Computed values

At the DD-PBE0 on HSE06 geometries level, the B–Mn complex (B_Ga–Mn_Ga) in wurtzite gallium nitride (charge +1, spin 3/2, about C1 symmetry, nucleus: Ga with 4 N at 1.94 to 1.98 Å, 3.12 Å from the atom with the most spin) (remark: the isotropic part lacks core polarization) shows an isotropic hyperfine parameter a(⁶⁹Ga) of 26.9 MHz and a dipolar hyperfine coupling T(⁶⁹Ga) (A∥ = A_iso + 2T) of 1.64 MHz.